First-principles data

PBEsol ΔSCF on r2SCAN geometries run on cuprite (Cu₂O), complex formed by H at an interstitial site and an O vacancy, charge -1, atom: Cu with 1 H at 1.71 Å, 1 O at 2.00 Å and 3 Cu at 2.38 to 2.49 Å, 1.4 Å from the defect (remark: such values missed their lab check, which had only other elements) finished: Cu 2p core-electron binding energy shift (ΔCEBE) relative to the pristine lattice = -0.72 eV
PBEsol ΔSCF on r2SCAN geometries run on alpha-quartz SiO₂, complex formed by Cu at an interstitial site and a N-for-O substitution, charge 0, atom: Cu with 1 N at 1.84 Å and 1 O at 1.91 Å, part of the defect (remark: such values missed their lab check, which had only other elements) finished: Cu 2p XPS chemical shift vs. interstitial Cu (q = +1) = -1.19 eV
HSE06 ΔSCF on r2SCAN geometries run on alpha-Al₂O₃, Cu at an interstitial site, charge +1, atom: Cu with 6 O at 2.06 Å and 2 Al at 2.18 to 2.19 Å, part of the defect (remark: such values missed their lab check, which had only other elements) finished: Cu 2p core-level binding energy shift relative to substitutional Cu on the Al site in charge state -2 = 2.84 eV